We ran PBE on Si2CN4(100) (Aea2, #41) (13.8 Å thick) and found that its mean distance to the nearest neighbour is 1.490 Å, its distance between the film's outermost nuclei is 12.29 Å and its shortest distance between two atoms is 1.201 Å. We ran r2SCAN on In2GaSb3(010) (Imm2, #44) (20.3 Å thick) and found that its mean distance to the nearest neighbour is 2.726 Å, its distance between the film's outermost nuclei is 18.53 Å and its shortest distance between two atoms is 2.657 Å. We ran PBEsol on WC-type NbN(11-20) (4.4 Å thick) and found that its mean distance to the nearest neighbour is 2.101 Å, its distance between the film's outermost nuclei is 2.757 Å and its shortest distance between two atoms is 2.056 Å. We ran PBEsol on a (010) film of InAlN2 (about 12 Å thick (on the ordered crystal's own axes), with Sc for the outermost In) and found that its mean distance to the nearest neighbour is 1.947 Å, its height between the outermost atoms is 9.260 Å and its distance from a replaced site to the nearest atom of the rest of the film is 1.996 Å. We ran PBEsol on B2NP(11-20) (P3m1, #156) (7.2 Å thick) and found that its mean distance to the nearest neighbour is 1.623 Å, its distance between the film's outermost nuclei is 6.527 Å and its shortest distance between two atoms is 1.442 Å. We ran PBE on body-centered cubic Mo(001) (9.5 Å thick) and found that its mean distance to the nearest neighbour is 2.649 Å, its distance between the film's outermost nuclei is 7.585 Å and its shortest distance between two atoms is 2.624 Å. We ran PBE on ordered Mg0.5CdZn0.5SO(110) (Amm2, #38) (5.2 Å thick) and found that its mean distance to the nearest neighbour is 2.088 Å, its distance between the film's outermost nuclei is 4.258 Å and its shortest distance between two atoms is 1.883 Å. When the (11-20) surface of BeGePAs (R3m) (7.6 Å film) is calculated with PBE, the mean distance to the nearest neighbour is 2.230 Å, the distance between the film's outermost nuclei is 6.349 Å and the shortest distance between two atoms is 2.162 Å. We ran PBE on TaCu(10-10) (R-3m, #166) (4.8 Å thick) and found that its mean distance to the nearest neighbour is 2.614 Å, its distance between the film's outermost nuclei is 4.010 Å and its shortest distance between two atoms is 2.571 Å. When AlScGaN3(110) (I4mm, #107) (4.3 Å thick) is calculated with PBEsol, the mean distance to the nearest neighbour is 2.031 Å, the distance between the film's outermost nuclei is 2.261 Å and the shortest distance between two atoms is 1.984 Å. When a freestanding sheet of ordered SnS0.5Se1.5 (Cm, #8) (1L) is calculated with r²SCAN+D3(BJ), the mean distance to the nearest neighbour is 2.648 Å, the height between the outermost atoms is 3.187 Å, the lattice constant a is 3.781 Å and the lattice constant b is 6.541 Å. We ran PBEsol on TiPtGe2(100) (Pmn2_1, #31) (7.4 Å thick) and found that its mean distance to the nearest neighbour is 2.521 Å, its distance between the film's outermost nuclei is 5.817 Å and its shortest distance between two atoms is 2.424 Å.